DFT results

compound  symmetry  case  theory  remark  electron affinity [eV]  measured
rutile tin(IV) oxide(101) slab  -  film thickness 8.0 Å  PBEsol+D3(BJ)  -  6.33  SnO2 (P42/mnm): electron affinity = 4.3 eV
orthorhombic Si2GeSn(100) slab  Ama2, orthorhombic  10.0 Å thick hydrogen-passivated film  r2SCAN  -  3.59  -
tetragonal SnPb4SSe4(100) slab  I4/m, tetragonal  film thickness 19.1 Å  EV93  -  2.96  -
monoclinic In5N2P3(010) slab  Cm, monoclinic  film thickness 3.9 Å  HISS  -  3.45  -
monoclinic SnI2O6F2  P21, monoclinic  two-dimensional (2D) nanosheet, 2-layer-thick film  HISS  doubtful  2.98  -
SnGeO4  Pmmm  (100) surface, 7.6 Å film  TPSS  -  5.81  -
monoclinic CdPbOCl2(001) slab  P21/c, monoclinic  film thickness 8.9 Å  HSE06  -  3.74  -
orthorhombic AlBiO3(001) slab  Pcca, orthorhombic  film thickness 19.6 Å  PBEsol  -  3.99  -
tetragonal SnSrLi2Se4(100) slab  I-42m, tetragonal  film thickness 3.5 Å  HSE06  -  3.67  -
monoclinic potassium metatantalate(010) slab  C2/c, monoclinic  film thickness 10.6 Å  r2SCAN  -  2.52  -
hexagonal NaBC(11-20) slab  P63/mmc, hexagonal  film thickness 4.2 Å  HISS  -  1.98  -
tetragonal PbSr4S5(100) slab  I4/mmm, tetragonal  film thickness 4.2 Å  HISS  -  2.04  -
trigonal ZnAuLaAs2(11-20) slab  P3m1, trigonal  film thickness 6.5 Å  PBEsol  -  3.53  -
TaIrO4  C2/m  (100) surface, 17.8 Å film  HSE06  -  4.85  -
tetragonal lithium metagallate(110) slab  I-42d, tetragonal  film thickness 9.5 Å  r2SCAN  -  3.25  -
orthorhombic Zn2CdTe3(100) slab  Cmc21, orthorhombic  film thickness 19.7 Å  HSE06  -  3.48  -